Computed values

compound	case	theory	remark	lower limit of log10 of the uptake rate on H-terminated Si over that on SiO2 (150 °C)	lower limit of log10 of the uptake rate on H-terminated Si over that on SiO2 (250 °C)	lower limit of log10 of the uptake rate on H-terminated Si over that on SiO2 (350 °C)	upper limit of log10 of the uptake rate on H-terminated Si over that on SiO2 (150 °C)	upper limit of log10 of the uptake rate on H-terminated Si over that on SiO2 (250 °C)	upper limit of log10 of the uptake rate on H-terminated Si over that on SiO2 (350 °C)
H-terminated Si(100)-(2×1) (one H per dimer atom) vs. a-SiO2 (4.1 OH/nm²)	initial uptake of HfCl4 after the inhibitor trimethoxy(propyl)silane (100 Pa; a full layer wherever it stays), precursor pressure of 10 Pa	transition-state theory on optB88-vdW//r2SCAN+rVV10 (no better than guessing on published processes)	r2SCAN+rVV10 missed its lab check on sticking probabilities; first steps on ideal surfaces, not a film's selectivity; one patch of a glass that a learned potential made; the limits are for a further step that takes 1 s or no time; the slab has a lower form; this approach missed its lab check on selectivity	-18.9	-8.4	-6.9	-12.3	-3.0	-2.4